DFT results

According to hybrid DFT (HSE06), Li2BaSrP2 in P-3m1 has a net magnetic moment of 0.0 μB per atom.
According to DFT (r2SCAN), monoclinic Gd3Be2AlO8 in P21/c, No. 14 (remark: the magnetic order is undecided) has a net magnetic moment of 0.0 μB per atom.
According to DFT (r2SCAN), orthorhombic Mn5Ga2B2 in Cmce, No. 64 has a net magnetic moment of 0.0 μB per atom.
At the DFT (r2SCAN) level, triclinic Na8CdSb2O10 in P-1, No. 2 shows a net magnetic moment of 0.0 μB per atom.
According to DFT (r2SCAN), hexagonal Ca4Fe5Ni6 in P-62m, No. 189 has a net magnetic moment of 1.1 μB per atom.
At the DFT (r2SCAN) level, tetragonal SiSe2 in I41/acd, No. 142 shows a net magnetic moment of 0.0 μB per atom.
According to r²SCAN+rVV10, cubic In3Bi in Pm-3m, No. 221 has a net magnetic moment of 0.0 μB per atom.
According to DFT (r2SCAN), hexagonal Mo2Os2N in P63/mmc, No. 194 has a net magnetic moment of 0.0 μB per atom.
At the r²SCAN+rVV10 level, tetragonal LiRh4In5 in P4/m, No. 83 shows a net magnetic moment of 0.0 μB per atom.
According to r²SCAN+U, CuReO4 in P21/c has a net magnetic moment of 0.0 μB per atom.
At the r²SCAN+U level, hexagonal KNi2AlO6 in P63/m, No. 176 shows a net magnetic moment of 0.0 μB per atom.
At the DFT (r2SCAN) level, orthorhombic ZnGeN2 in Pna21, No. 33 shows a net magnetic moment of 0.0 μB per atom.
According to DFT (PBEsol), monoclinic CoPd5Te4 in C2, No. 5 has a net magnetic moment of 0.0 μB per atom.
At the vdW-DF-cx level, BaCuGe in P213 shows a net magnetic moment of 0.0 μB per atom.
According to DFT (r2SCAN), LaCo2AsN in Cmcm has a net magnetic moment of 0.0 μB per atom.
According to DFT (r2SCAN), orthorhombic In16Sn16O55Se in Cmm2, No. 35 has a net magnetic moment of 0.0 μB per atom.
According to DFT (r2SCAN), La4Pd3Cu in Pmm2 has a net magnetic moment of 0.0 μB per atom.
At the DFT (r2SCAN) level, cubic LaCu3Ga2Rh2O12 in Pn-3, No. 201 shows a net magnetic moment of 0.0 μB per atom.
At the DFT (r2SCAN) level, trigonal Ta6CN in P-31c, No. 163 shows a net magnetic moment of 0.0 μB per atom.
According to DFT (r2SCAN), CoIr7Au in P-3m1 has a net magnetic moment of 0.0 μB per atom.
At the DFT (r2SCAN) level, cubic AcGe2 in P4332, No. 212 shows a net magnetic moment of 0.0 μB per atom.
According to HSEsol, monoclinic Rb8OsMo7Sb8O48 in Cm, No. 8 (remark: the magnetic order is undecided) has a net magnetic moment of 0.0 μB per atom.
At the r²SCAN+rVV10 level, monoclinic SnCl4·3H2O in P21/c, No. 14 shows a net magnetic moment of 0.0 μB per atom.
At the hybrid DFT (HSE06) level, Ag8PbMg16CdGa6S32 in P-42m shows a net magnetic moment of 0.0 μB per atom.
According to DFT (r2SCAN), orthorhombic TiPd5In4 in Cmmm, No. 65 (remark: the magnetic order is undecided) has a net magnetic moment of 0.0 μB per atom.
At the DFT (r2SCAN) level, tetragonal LiRuAlSi in P4mm, No. 99 shows a net magnetic moment of 0.0 μB per atom.
At the r²SCAN+U+rVV10 level, Cr9Si2O15(CH3)2(BO3) in P3 shows a net magnetic moment of 0.0 μB per atom.
At the r²SCAN+rVV10 level, orthorhombic Ag2MnSiSe4 in Pmn21, No. 31 shows a net magnetic moment of 0.0 μB per atom.
According to r²SCAN+D4, rhombohedral ScGeTe3 in R-3, No. 148 has a net magnetic moment of 0.0 μB per atom.
At the HSE06+D3 level, monoclinic Al2S3 in Cc, No. 9 shows a net magnetic moment of 0.0 μB per atom.
At the DFT (r2SCAN) level, orthorhombic VReN3 in Cmcm, No. 63 shows a net magnetic moment of 0.2 μB per atom.
At the DFT (r2SCAN) level, cubic Cu2S in I4132, No. 214 shows a net magnetic moment of 0.0 μB per atom.